Computed values

Compound & Space group & Functional & Result \\
\hline
tetragonal Sr2ScPt3As4 & P-4m2 & r2SCAN & 4p-projected electron count per As site in the occupied bands 3.9; occupied As 4p band center relative to the Fermi level -3.82 eV \\
trigonal FeZrSbO6 & P312 & HSE06 & calculated smallest valence-to-conduction band separation at the same k-point 3.58 eV; calculated band-gap energy (incl. SOC) 3.55 eV \\
tetragonal La4Cu3Sb8 & P-4m2 & r2SCAN+rVV10 & formation enthalpy -0.88 eV atom⁻¹ \\
monoclinic Lu5Tc2O12 & C2/m & HSE06 & calculated VBM–CBM gap 1.37 eV \\